DFT results

rock-salt TaC (space group Fm-3m), Ti on Ta's site / RPBE (remark: not checked against measurements) / principal value of the isotropic elastic dipole tensor, P (positive = expansive): -3.4 eV
HfO₄Zr (space group Pc), Ga–N complex (Ga_Hf–N_O), polar orthorhombic phase, Hf and Zr in alternate (001) planes, charge -2, on the O site with 2 Hf at 2.12 to 2.24 Å and 2 Zr at 2.15 to 2.26 Å, atom: N with 1 Ga at 1.95 Å, 2 Zr at 2.14 to 2.22 Å and 1 Hf at 2.19 Å, part of the defect / r2SCAN / ground-state partial charge on nitrogen from Bader analysis: -1.62 e
bare cobalt(0001), reaction [C2H5O]* + HfCl4 → Cl* + [C2H5O]HfCl3 at a full inhibitor layer of ethanol (bound by EtOH → C2H5O* + ½ H2; 5.4 per nm²), less one molecule per cell,, 1.47 nm² cell, gas at 10 Pa / transition-state theory on optB88-vdW//r²SCAN+rVV10 (remark: not checked against measurements; from a constrained structure, not a true saddle; other bonds change too; the reference layer relaxed to a lower form; the top may be a constrained point on the way into the layer; with estimated vibrations) / log10 of the back-reaction rate constant in s⁻¹ at 250 °C: -3.1
wurtzite GaN (space group P63mc), Cr on Ga's site, charge 0, spin 3/2, about C1 symmetry, nucleus: Ga with 4 N at 1.94 to 1.96 Å, 3.16 Å from the atom with the most spin / HSE06 (remark: the isotropic part lacks core polarization) / ⁶⁹Ga isotropic hyperfine coupling: 17.5 MHz / anisotropic part (A∥ − a_iso)/2 of the ⁶⁹Ga hyperfine interaction: 1.06 MHz
first transition state in the aqueous cleavage of the Si-Si bond of Si(AsH2)(SiH3)(OH)-SiH3 (a cluster model of silicon with arsenic) by OH⁻, 3 further explicit waters, etchant at 1 mol/L, associative path; at this point: Si-O forms / B3LYP-D4/C-PCM / Si–Si(leaving group) distance: 2.340 Å / magnitude of the imaginary wavenumber: 86 cm⁻¹ / d(Si–O) of the forming bond: 2.526 Å / angle between the forming bond and the leaving-group bond: 74 °
amorphous HfO2 with 6.7 F per nm², reaction Hf* + 4 F* + 2 NH3(g) → Hf vacancy + HfF4(NH3)2(g) at a top Hf atom (originally bonded to 5 F and 1 O), 1.19 nm² cell / rev-vdW-DF2//r²SCAN+rVV10 (remark: not checked against measurements; one patch of a glass that a learned potential made; the surface is metastable, as it has a lower form) / overall reaction energy, normalized per atom removed: 1.63 eV
polar orthorhombic (Pca21) Hf₀.₅Zr₀.₅O₂ with La on 12.5% of the cation sites and Ta on 12.5% of the cation sites, stress-free, one quasi-random Hf12Zr12La4Ta4O64 cell, single domain, axis 1 the long one and 3 along the polarization as counted from fluorite / PBEsol (remark: not checked against measurements; the polar phase is strongly distorted; uncertain, as one strain is very soft) / d33: -8.4 pm/V / d31: -11.7 pm/V / d32: -2.6 pm/V / d15: -13.4 pm/V / d24: 24.3 pm/V
AlRu (space group Pm3̄m), Ti substituting for Ru at the (110) antiphase boundary, with a shift of 1/2[1-11], after sliding sideways from the ideal structure / r2SCAN / d_min(Ti–X) at the site nearest the fault plane, X = any neighboring atom: 2.582 Å / nearest-neighbor distance of Ti far from the fault: 2.734 Å / relaxation volume far from the fault: 5.0 Å³